At the r²SCAN level, an O atom (bonded to 1 In, 1 Ga and 2 Zn; 2.81 Å from the defect) at an O vacancy holding one H (charge +1; as H on metal; the missing O was bonded to 2 In and 1 Ga; nearest metals Ga at 1.9 Å, In at 2.3 Å, In at 2.3 Å, Zn at 3.0 Å and In at 3.7 Å) in amorphous 1:2:1 indium-gallium-zinc oxide (remark: such values missed their lab check; a learned potential made the glass) shows a ¹⁷O quadrupolar coupling constant C_Q of 3.96 MHz and an electric field gradient asymmetry parameter of 0.79.
According to RPBE on r2SCAN geometries, Cd migration by the vacancy mechanism in NiSi2 (Fm-3m) (on Si's site, paired with a vacancy of Si) (remark: not checked against measurements) has a vacancy–solute binding energy, positive for attraction of -0.18 eV.
At the RPBE//r2SCAN+rVV10 level, the etch step (*Ge)2(*GeH)SiF + HF(g) + H2O(g) → (*Ge)(*GeH)SiF2 + *GeH + H2O(g) (HF breaking the Si-Ge back bond, with H2O as the proton's relay) on H-terminated Si₀.₅Ge₀.₅(100)-(2×1) with one H per dimer atom (fourfold-coordinated Si, initially 1.61 Å from F and 2.38/2.39/2.45 Å from its Ge neighbors, 2.39 Å bond dissociates, 1.22 nm² simulation cell) (remark: r2SCAN+rVV10 missed its lab check on barriers; a higher saddle may lie on the way; one random arrangement of the alloy; the saddle covers only a later part of the step) shows an activation energy Ea with respect to the adsorbed reactant state of 1.07 eV and a ΔE‡ measured from the separated reactants of 1.00 eV.
At the G0W0@ωB97X-D3(BJ)//ωB97X-D3(BJ) level, gaseous Ru(EtCp)Me (name: (ethylcyclopentadienyl)(methyl)ruthenium) (remark: not checked against measurements) shows an IE of occupied level 7, numbered from the top with degenerate levels merged of 12.5 eV, an IE of occupied level 8, numbered from the top with degenerate levels merged of 12.8 eV, an IE of occupied level 9, numbered from the top with degenerate levels merged of 13.2 eV, an IE of occupied level 10, numbered from the top with degenerate levels merged of 13.3 eV, an IE of occupied level 11, numbered from the top with degenerate levels merged of 14.0 eV and an IE of occupied level 12, numbered from the top with degenerate levels merged of 14.7 eV.